First-principles data

Within WC, rhombohedral Mg$_2$GeSiO$_6$ [R3] is found to have a hole conductivity effective mass (directional harmonic mean) of 2.264 m₀.

Neutral antisite copper on the aluminum sublattice (Cu$_{\mathrm{Al}}$) in tetragonal PtCuAl$_4$ [I422] (24-atom supercell) was studied in DFT (r2SCAN), where its D(E) averaged from about 0.4 eV below to about 0.4 eV above E$_F$ equals 0.350 states/eV per atom.

Within DFT (PBEsol), Si2CGe [I-42d] is found to have an enthalpy of formation of 0.10 eV atom⁻¹.

Within DFT (PBEsol), the (100) surface of In2GaP3 [Imm2] (8.1 Å film) is found to have an E$_{vac}$ − E$_{VBM}$ of 5.26 eV.

Within revPBE+D3, α-BeCl2 [Ibam] is found to have a calculated maximum bandgap in the neighbourhood of the Fermi energy of 6.914 eV and a calculated HOMO-LUMO gap of 6.914 eV.

Neutral antisite tin on the lead sublattice (Sn$_{\mathrm{Pb}}$) in orthorhombic SnPb$_2$SiGe$_4$ [Amm2] (32-atom host supercell, chemical potentials taken from the elemental phases) was studied in DFT (PBE), where its formation enthalpy equals -0.48 eV.

Within DFT (r2SCAN), magnesium-site gallium (Ga$_{\mathrm{Mg}}$) in cubic Mg$_3$ZnO$_4$ [Pm$\bar{3}$m] (1/12 substitution) (remark: doubtful) is found to have a net spin magnetic moment per cell of 0.406 μB and a largest local spin magnetic moment μ$_{spin}$ of 0.079 μB.

Sn3Ge2Pb [Imm2] was studied in DFT (PBEsol), where its D(E) averaged from about 0.2 eV below to about 0.2 eV above E$_F$ equals 0.121 states/eV per atom.

A neutral vacancy on the silver sublattice (V$_{\mathrm{Ag}}$) in rhombohedral AgHF$_2$ (silver hydrogen fluoride) [R$\bar{3}$m] (52-atom host supercell, chemical potentials taken from the elemental phases) was studied in DFT (PBE), where its formation enthalpy equals 0.60 eV.

tetragonal GeSiC$_2$ [P$\bar{4}$m2] was studied in hybrid DFT (HSE06), where its calculated maximum bandgap in the neighbourhood of the Fermi energy equals 2.325 eV and its calculated HOMO-LUMO gap equals 2.325 eV.

YGa2AlN4 [Pm] was studied in HSE06@PBE, where its calculated band gap equals 2.90 eV.

Within DFT (PBE), phosphorus-site sulfur (S$_{\mathrm{P}}$) (next to 4 Nb and 2 Ta) in orthorhombic TaNbP$_2$ [Imm2] (1/18 substitution) is found to have a lattice parameter a of 3.332 Å, a b of 3.337 Å, a lattice parameter c of 11.46 Å, a mean distance between the dopant and its 6 nearest neighbours of 2.540 Å and a per-atom volume change ΔV/V$_0$ of -0.161 %.